Calculated properties

Task: estimate the optB86b-vdW result for the (10-10) surface of MnAl6Si2 (P-62m) (17.7 Å film) (remark: doubtful: it includes the strain energy of another functional's geometry).
Answer: γ_surf 1.15 J/m^2

Task: estimate the r2SCAN+rVV10+SOC result for an In(Al) center (site 6 of 6) in Al₆Cu₂NiPt (#156) (1/24 substitution).
Answer: density of states within about 0.4 eV of the Fermi energy 0.186 states/eV per atom

Task: estimate the AM05 result for HgTl₂Br₄ (#12) (remark: doubtful: it relaxed to a cell whose proportions differ from the given one's by over 8%).
Answer: bulk modulus B 11 GPa

Q: What does PBEsol give for UBN (100) (#63) (film thickness 7.1 Å)?
A: The calculated energy band gap is 0.00 eV.

Q: What does MACE-MPA-0 (machine-learned potential) give for a neutral O interstitial in Zr2SnPtSe8 (P3m1) (36-atom cell, from the pure elements) (remark: doubtful: it includes the strain energy of another functional's geometry)?
A: The formation energy is -1.94 eV.

Task: estimate the r2SCAN-L result for a Nb(Mn) center in G-phase Al₁₂Mn (1/4 substitution).
Answer: substitution energy E_sub 0.26 eV

Task: estimate the vdW-DF3-opt1 result for an Y(Mg) center in rock-salt MgO (1/27 substitution).
Answer: calculated maximum gap around the Fermi energy 4.442 eV and calculated energy gap between occupied and unoccupied states 0.000 eV
When undoped MgO (Fm-3m) is measured, the band gap is 7.8 eV (direct).

Task: estimate the r2SCAN+SOC result for Pb substituting for In (next to 12 Cu, 3 In and 1 Mg) in MgCu8In3 (P3m1) (1 in 9).
Answer: density of states within about 0.4 eV of the Fermi energy 0.234 states/eV per atom